First-principles data

AsPSr2Zn (space group Cmc2_1) (at a temperature of 300 K) was studied in r²SCAN+rVV10, where its phonon thermal conductivity equals 1.7 W m-1 K-1, its lattice thermal conductivity without isotope scattering equals 1.7 W m-1 K-1, its lattice thermal conductivity at a grain size of 100 nm equals 1.3 W m-1 K-1, its lattice thermal diffusivity equals 1.1 mm²/s, its volumetric specific heat at constant volume equals 1.52 MJ/(m³ K) and its heat-capacity-weighted mean anharmonic linewidth relative to frequency (%) equals 2.8. Electron transport in FIn (space group P4/nmm) was studied in HSE06 + SOC, where its Seebeck coefficient S at T = 600 K and doping concentration 1e+18 cm⁻³ equals -16 μV/K, its Seebeck coefficient S at T = 600 K and doping concentration 1e+19 cm⁻³ equals -16 μV/K, its Seebeck coefficient S at T = 600 K and doping concentration 1e+20 cm⁻³ equals -16 μV/K and its Seebeck coefficient S at T = 600 K and doping concentration 1e+21 cm⁻³ equals -18 μV/K.